Cs<sub>2</sub>SeCl<sub>6</sub> (cesium hexachloroselenate) in Fm-3m was studied in r²SCAN+rVV10 and r²SCAN, where its hole–LO-phonon Fröhlich coupling α<sub>h</sub> equals 5.73.
ZnS (zinc sulphide) in P3m1 was studied in DFT (r2SCAN), where its hole–LO-phonon Fröhlich coupling α<sub>h</sub> equals 1.11, its hole polaron binding energy equals 48 meV and its hole effective mass including the polaron correction equals 1.5 mₑ.
Sr<sub>3</sub>Sc<sub>2</sub>O<sub>5</sub>Se in P4/mmm was studied in DFT (r2SCAN), where its hole–LO-phonon Fröhlich coupling α<sub>h</sub> equals 8.40.
Within DFT (r2SCAN), RbAgO in I4/mmm is found to have a hole–LO-phonon Fröhlich coupling α<sub>h</sub> of 10.1.
Within DFT (r2SCAN), SrNb<sub>4</sub>O<sub>11</sub> in P6<sub>3</sub>22 is found to have a hole–LO-phonon Fröhlich coupling α<sub>h</sub> of 4.03 and a hole polaron binding energy of 346 meV.
Bi<sub>14</sub>MoO<sub>24</sub> in P1 was studied in DFT (r2SCAN), where its hole–LO-phonon Fröhlich coupling α<sub>h</sub> equals 6.02.
hexagonal RbZnF3 in P63/mmc was studied in DFT (r2SCAN), where its hole–LO-phonon Fröhlich coupling α<sub>h</sub> equals 15.0.
Within DFT (r2SCAN), Sn<sub>3</sub>(PO<sub>4</sub>)<sub>2</sub> (stannous phosphate) in P2<sub>1</sub>/c is found to have a hole–LO-phonon Fröhlich coupling α<sub>h</sub> of 3.97, a hole polaron binding energy of 198 meV and a hole effective mass including the polaron correction of 4.3 mₑ.
Within DFT (r2SCAN), Li<sub>16</sub>Ta<sub>2</sub>ON<sub>8</sub> in R-3 is found to have a hole–LO-phonon Fröhlich coupling α<sub>h</sub> of 4.05 and a hole polaron binding energy of 327 meV.
Within DFT (r2SCAN), Ta<sub>9</sub>NbO<sub>25</sub> in I-4 is found to have a hole–LO-phonon Fröhlich coupling α<sub>h</sub> of 8.03.
Within r²SCAN+rVV10 and r²SCAN, DyCo(CN)<sub>6</sub>·4H<sub>2</sub>O in Cmcm is found to have a hole–LO-phonon Fröhlich coupling α<sub>h</sub> of 6.17.
Within DFT (r2SCAN), ZnO (zinc oxide) in P6<sub>3</sub>mc is found to have a hole–LO-phonon Fröhlich coupling α<sub>h</sub> of 2.22 and a hole polaron binding energy of 159 meV.